DFT results

formula  case  theory  remark  result
substrate-free Hf0.5Zr0.5O2 film 6 cation layers thick, cut parallel to the (101) plane of the tetragonal P42/nmc crystal  indexed on a 3.6 × 3.6 × 5.2 Å cell, Hf and Zr in alternate planes, bare, doped with 2 N for O and 1 O vacancy per 45 Å² cell, dopants in the outermost cation layer  one-shot HSE06 on r²SCAN+rVV10 orbitals and geometries  not checked against measurements; the doped film is only metastable; the k-mesh can miss a band edge  ionization energy of the surface near the dopants 6.84 eV; IP (far surface) 6.64 eV; electron affinity (EA) at the face closest to the dopants 2.46 eV; electron affinity χ on the far side of the film 2.26 eV; theoretical E_gap (counting any surface states) 4.39 eV
freestanding HfO2 membrane with (001) faces and 8 cation layers, derived from the polar oIII polymorph (Pca2_1)  polar along c, unpassivated, lateral cell optimized, areas and face polarities as cut  r²SCAN+rVV10  not checked against measurements; the film left that phase as it relaxed, and what it became depends on the search; the k-mesh can miss a band edge  ionisation potential at the positive polar surface 7.73 eV; ionization potential (IP) of the negative polar face 7.74 eV; depth of the conduction band minimum below the vacuum level of the positive polar face 3.28 eV; electron affinity of the negative polar surface 3.28 eV; theoretical E_gap (counting any surface states) 4.46 eV
freestanding ZrO2 membrane with (001) faces and 6 cation layers, derived from the polar oIII polymorph (Pca2_1)  polarization along c, 1 F⁻ adsorbed on the positive surface and 1 H⁺ on the negative surface per 27 Å² cell  r²SCAN+rVV10  not checked against measurements; sensitive to the arrangement of H; the k-mesh can miss a band edge  ionisation potential at the positive polar surface 6.21 eV; ionization potential (IP) of the negative polar face 6.44 eV; depth of the conduction band minimum below the vacuum level of the positive polar face 2.70 eV; electron affinity of the negative polar surface 2.92 eV; theoretical E_gap (counting any surface states) 3.52 eV